With MACE-MPA-0 (machine-learned potential), we obtain for Ti3W2 [R-3m] a formation energy of -0.01 eV/atom. Calculations on Co3PO8 [R-3m] (at 20 GPa) with v2-sregTM yield a net magnetic moment of 0.17 μB/atom. With AM05, we obtain for Ni5GaP [P4/mmm] (-1.6% biaxial strain in the (100) plane) a density of states within about 0.2 eV of the Fermi level of 0.184 states/eV per atom. With PBEsol+D3, we obtain for Mg6S2SeTe3 [P3m1] (remark: doubtful: it includes the strain energy of another functional's geometry) a formation energy of -1.08 eV/atom. Calculations on MnPd5As [P4/mmm] (spins up-up-down) with rev-vdW-DF2 yield a net magnetic moment of 0.20 μB/atom. With hybrid DFT (HSE06), we obtain for Al2B4As3PSb2 [Cm] (-3% uniaxial strain along [010]) a volume of 17.4 Å³/atom. Calculations on CaBePH [P3m1] with TASK yield a mean electron effective mass of 0.51 m_e. Calculations on Cu2Co2TeO6 [C2/m] with SOGGA (remark: doubtful: it includes the strain energy of another functional's geometry) yield a formation energy of -0.64 eV/atom. With hybrid DFT (HSE06), we obtain for Ag4SnSb [P4mm] a calculated band gap of 0.00 eV. Calculations on GeSc2S2Te2 [Imm2] with PET-OMAD-S (machine-learned potential) yield a formation energy of -1.05 eV/atom. Calculations on HfTaNb4B8 [C2/m] (+0.75% biaxial strain in the (001) plane) with PET-MAD-S 1.6 (machine-learned potential) yield a volume of 10.8 Å³/atom. Calculations on Mo3S4Se2 [Cm] (at 4 GPa) with GFN1-xTB (tight binding) yield a hole mass (harmonic mean over directions) of 0.888 m_e. Calculations on MnCuCo4Sn2 [P4/mmm] (+0.75% biaxial strain in the (001) plane) with HISS (remark: doubtful: it relaxed to a cell whose proportions differ from the given one's by over 8%) yield a net magnetic moment of 1.41 μB/atom. Calculations on MgTaCo6 [P4/mmm] with DFT-PBEsol yield a bulk modulus of 202 GPa. With r2SCAN+rVV10, we obtain for AuCoO2 [P63/mmc] (-0.75% uniaxial strain along [0001]) a volume of 10.8 Å³/atom. Calculations on ordered CaAu5Al0.5Ga0.5 [P-4m2] with MVS yield a reflectance at 589 nm of 69.05 %, a refractive index at 589 nm of 1.753, an extinction coefficient at 589 nm of 3.883, a refractive index at 193 nm of 1.156 and an extinction coefficient at 193 nm of 1.470. Calculations on AgBr3 [R-3m] with hybrid DFT (HSE06) yield a volume of 32.7 Å³/atom. Calculations on TiFeGe [P63/mmc] with DFT (r2SCAN) yield a density of 7.380 g/cm³, a mean distance to the nearest neighbour of 2.484 Å, a lattice constant a of 4.146 Å, a lattice constant c of 5.331 Å and a mean distance from the Ti site to its 14 nearest neighbours of 2.729 Å. Calculations on Ba2SnTiO6 [P4/mmm] (started as Pmm2) with MACE-MPA-0 (machine-learned potential) yield an energy relative to the P4/mmm structure of 0.00 meV/atom. Calculations on a nanosheet of K2O (on the lattice of Tl2O) with r2SCAN+rVV10 yield a work function of 1.86 eV. Calculations on Cu7Ge [Fm-3m] with DFT (LDA) (remark: doubtful) yield a density of states within about 0.2 eV of the Fermi level of 0.283 states/eV per atom. Calculations on RuAg2O2F4 [C2/m] (-1% biaxial strain in the (010) plane) with hybrid DFT (HSE06) yield a calculated band gap of 1.97 eV. Calculations on CrPt7 [I4/mmm] (-3% uniaxial strain along [001]) with N12 yield a density of states within about 0.2 eV of the Fermi level of 1.393 states/eV per atom, a spin polarisation near the Fermi level of 35.26 % and a largest spin moment on one atom of 2.404 μB. Calculations on MgIn2AlSn2 [Ibam] with hybrid DFT (HSE06) yield a calculated band gap of 0.00 eV.